First-principles data

We ran PBEsol on BN: monolayer hexagonal BN with 1 B, 1 F and 1 O added, and 2 N removed, structure 1c9273 and found that its E − E$_{initial}$ is -0.38 eV. We ran r²SCAN+rVV10 on GaTeI (Pnnm, no. 58) and found that its mass density is 5.18 g cm⁻³, its energy relative to the most stable decomposition products is -29 meV atom⁻¹ and its energy of cohesion is 2.81 eV/atom. In the lab, GaTeI (phase not stated) shows a density of 4.75 g/cm³. We ran r²SCAN+rVV10 on PbHg(BO$_3$)$_2$ (R$\bar{3}$, no. 148) and found that its mass density is 7.55 g cm⁻³, its energy relative to the most stable decomposition products is 35 meV atom⁻¹ and its energy of cohesion is 5.06 eV/atom. When ThSi$_2$PoO$_8$ (I$\bar{4}$m2, no. 119) is calculated with r²SCAN, the E$_{form}$ is -2.81 eV/atom.